First-principles data

Calculations on Si on Al's site next to Zr on Al's site in wurtzite AlN (P63mc) (charge +1, spin 1/2, about C1 symmetry, nucleus: Zr with 5 N at 2.03 to 2.73 Å, part of the defect and with the most spin) with PBEsol on HSE06 geometries yield a site spin magnetisation (Voronoi-cell integration) of 0.537 electrons.
With PBEsol (partly with r2SCAN force constants) + T-matrix and Boltzmann transport, we obtain for Co at the B position in BN (F4̄3m, No. 216) (neutral defect with 2 unpaired electrons, concentration 1 × 10²⁰ cm⁻³) (remark: the same calculation in r2SCAN missed its lab check; leaves out scattering by the defect's spin or reorientation; rough, as its electronic state depends on the k-points; the force constants are rough; sensitive to a small gap between the defect's levels) an average phonon-defect relaxation rate 1/τ at 3 THz, mass mismatch only of 0.42 ns⁻¹, an average phonon-defect relaxation rate 1/τ at 4 THz, mass mismatch only of 1.6 ns⁻¹, an average phonon-defect relaxation rate 1/τ at 6 THz, mass mismatch only of 16 ns⁻¹, an average phonon-defect relaxation rate 1/τ at 8 THz, mass mismatch only of 170 ns⁻¹, an average phonon-defect relaxation rate 1/τ at 12 THz, mass mismatch only of 130 ns⁻¹ and an average phonon-defect relaxation rate 1/τ at 16 THz, mass mismatch only of 70 ns⁻¹.
With PBEsol on rescaled r2SCAN geometries, we obtain for a free-standing 1.19 nm thick (111) film of Ag (Fm3̄m, No. 225) (slab of 5 atomic layers, ordered O adlayer (6.9 atoms/nm²) on the top surface, 300 K, transport along [12̄1]) (remark: not checked against measurements) a ballistic electrical conductance per unit width with a rigid -0.2 eV shift of the Fermi level of 8.66 G₀/nm, a ballistic electrical conductance per unit width with a rigid -0.1 eV shift of the Fermi level of 8.85 G₀/nm, a ballistic electrical conductance per unit width with a rigid +0.1 eV shift of the Fermi level of 10.8 G₀/nm and a ballistic electrical conductance per unit width with a rigid +0.2 eV shift of the Fermi level of 9.65 G₀/nm.
Calculations on one impact of a neutral 25 eV Ar atom on amorphous SiO₂ with 4.1 Si-CH₃ per nm² (normal incidence, trajectory passing 0.98 Å from a H atom 1.2 Å above the top and 1.54 Å from a H atom 1.4 Å above the top, slab at 0 K, depth measured down from the host's highest atom, negative above it) with r2SCAN molecular dynamics (remark: the total energy wasn't well conserved; one trajectory, not a mean; a learned potential made the glass) yield a slab KE at t = 1.2 fs of 0.00 eV, a slab KE at t = 7.1 fs of 0.00 eV, a slab KE at t = 13.1 fs of 0.13 eV, a slab KE at t = 19.4 fs of 1.17 eV, a slab KE at t = 26.3 fs of 2.70 eV and a slab KE at t = 34.9 fs of 7.02 eV.